O3TiZr (P21) by r2SCAN+U => average volume per atom 10.9 Å³/atom
InN3Ti3 (P4/mmm) by DFT-r2SCAN => average volume per atom 13.0 Å³/atom
Co5Ni (P-62m) by DFT-r2SCAN => average volume per atom 10.6 Å³/atom
AlGaS3 (Cc) by DFT-r2SCAN => average volume per atom 21.9 Å³/atom